Q: What does r2SCAN give for a Ga atom (bonded to 4 O; 3.86 Å from the defect) at interstitial H (charge +1; as a hydroxyl; nearest metals Zn at 2.3 Å, Zn at 2.4 Å, Ga at 2.5 Å, Ga at 2.8 Å and In at 3.2 Å) in amorphous InGaZnO4 quenched at 270 K/ps (remark: not checked against measurements; a learned potential made the glass; without the cell's charged background, about 0.2 eV higher per unit of positive charge; with the core hole its sign may differ)?
A: The initial-state Ga 1s binding-energy shift (relative to its element's mean in the defect-free film) is 0.07 eV and the initial-state Ga 1s binding-energy shift (relative to the same atom without the defect) is -0.14 eV.